Calculated properties

* Mg3SiGe2N6 (space group P31m), P31m order with 33% unlike pairs: PBE0 (remark: doubtful: it includes the strain energy of another functional's geometry) configurational energy relative to the ordered P31m structure containing 67% unlike pairs 9.400 meV per atom